Computed values

At the HSE06+D3(BJ) level, Zr2NbMoS8 in Imm2 shows a DOS near EF (about ±0.4 eV) of 0.168 states/eV per atom.